Simulation summary

## monoclinic HfO2, (C_O–Si_Hf) defect complex, 4-coordinate O site, mean O–Hf bond length 2.20 Å, spin-only moments 0 μB (charge 0) and 1 μB (charge -1)
DD-r2SCAN results
remark: it has rearranged away from the named sites; one charge is never the lowest (negative U); a lower electronic state was found; one vibration describes it poorly; the host also self-traps holes; such values missed their lab check
emission FWHM at 0 K for hole capture in charge state -1: 0.49 eV

## dried amorphous SiO2 substrate with exposed, strained silicon sites and 1.4 × 10¹⁴ free OH groups per cm², surface Si atom (bonded to 4 O, and to N of the adsorbate; 1.0 Å below the adsorbate-free surface's top heavy atom) beside intact adsorbed Sn(NMe2)4, adsorbed at an areal density of 0.69/nm²
r2SCAN+rVV10 results
remark: one small patch, and a learned potential made the glass; the surface is metastable, as it has a lower form
smallest bond length d(Si–O): 1.67 Å
longest Si–O bond length: 1.78 Å
bond length between surface Si and adsorbate N: 1.90 Å